Within r2SCAN with HSE06 band edges, interstitial H in Bi2O2(SO4) (C2/c) (in the growth that favours it most) is found to have an energy of formation for net charge +1 with the electron chemical potential at the VBM of -1.13 eV and an energy of formation for net charge -1 with the electron chemical potential at the VBM of 5.27 eV.
Within r2SCAN+rVV10, the (1 0 2) facet of orthorhombic tellurium tetrafluoride (TeF4) (#19) (outermost layer half a plane of F, subsurface F (out of Te2F3), Te (out of Te2F3), F, half a plane of F and F, from the bulk band edges) is found to have an E_vac − E_VBM of 8.8 eV.
Within r2SCAN+rVV10, a neutral W vacancy defect in hexagonal ordered W0.875Mo0.125Se2 (#187) (lattice site 1a (0 0 0), μ_W at the W-rich limit) is found to have a defect formation enthalpy ΔHf of 5.4 eV.
rock-salt manganese selenide(1 0 0) surface (outermost layer MnSe, subsurface MnSe) was studied in r²SCAN, where its outward shift δz of outer Mn atoms with respect to mid-slab equals -0.19 Å and its outward shift δz of outer Se atoms with respect to mid-slab equals 0.09 Å.
Substitutional Mo on the Ga site in hexagonal gallium nitride was studied in r2SCAN with HSE06 band edges (remark: further charges may be stable), where its PL band width W(300 K) for electron capture by the +2 state equals 0.50 eV.
Within r2SCAN with HSE06 band edges, N on S's site in Th2S5 (Pbcn) (site 8d at 0.1 0.4 0.15, in the growth that favours it most) (remark: further charges may be stable) is found to have an energy of formation for net charge +3 with the electron chemical potential at the VBM of 2.85 eV, an energy of formation for net charge +2 with the electron chemical potential at the VBM of 3.03 eV, an energy of formation for net charge +1 with the electron chemical potential at the VBM of 3.05 eV, an energy of formation for net charge 0 with the electron chemical potential at the VBM of 3.33 eV and an energy of formation for net charge -1 with the electron chemical potential at the VBM of 4.00 eV.
Within r²SCAN, electron self-trapping in monoclinic MgBi2O4 (#12) (remark: no self-trapped carrier was found) is found to have a self-trapping energy of 0.00 eV.
Within r²SCAN, the (100) surface of NaBa2ReO6 (Fm-3m) (ending in NaReO4 over O, from the bulk band edges) is found to have a CBM depth below vacuum of 4.6 eV.
Within r2SCAN+rVV10 with HSE06 band edges, Zn vacancy in ZnAs2O4 (P21/c) is found to have a PL band width W(300 K) for electron capture by the -1 state of 0.62 eV.
monoclinic IrMnO6 (#5) was studied in r2SCAN+rVV10, where its depth of the monolayer valence band maximum below the vacuum level equals 8.27 eV, its electron affinity EEA of the free-standing monolayer equals 7.95 eV, its single-layer thickness (outermost atoms, center to center) equals 2.15 Å, its basal spacing of the crystal equals 4.49 Å and its shortest distance between atoms in adjacent layers equals 2.80 Å.
The (011) surface of Ho2Cu(SO4)2(TeO3)2 (P-1) (ending in half a plane of O over half a plane of S2O2, O, half a plane of O and Ho, from the bulk band edges) was studied in r²SCAN (remark: 4f levels left out), where its E_vac − E_VBM equals 8.7 eV.
A random mixed crystal of Co2Mn0.5Ti0.5Sn (#225) was studied in r²SCAN, where its mixing enthalpy equals 1.8 meV atom⁻¹, its ΔH_mix/[x(1 − x)] equals 0.029 eV per shared site, its spin magnetisation per atom equals 0.88 μ_B/atom, its ρ equals 8.81 g/cc and its deviation from Vegard's law, (V − V_Vegard)/V_Vegard equals 0.3 %.
Within r2SCAN with HSE06 band edges, Sn on Zn's site in ZnSnAsP (I212121) (remark: further charges may be stable) is found to have a number of unpaired electrons in the +2 charge state of 0.00 and a number of unpaired electrons in the +1 charge state of 1.
Within r2SCAN with HSE06 band edges, substitutional F on the S site in chalcopyrite silver indium sulfide is found to have an E(+/0) - E_VBM of 1.44 eV and an E_CBM - E(+/0) of 0.02 eV.
The (110) surface of SnO (Cmce) (ending in O over Sn, pattern: 2 of 2 that end so, from the bulk band edges) was studied in r2SCAN+rVV10, where its E_vac − E_VBM equals 5.0 eV. In the lab, SnO (P4/nmm) shows an ionisation energy of 4.65 eV (film, p-type, measured in air, photoelectron spectroscopy in air).
Within r²SCAN, F interstitial migration in rutile titanium dioxide (q=+1) (remark: At the highest saddle the closed shell isn't the lowest electronic state) is found to have a ΔEm ([1 -1 0] direction) of 2.44 eV and an upper-bound migration barrier for 3D percolation of 2.62 eV.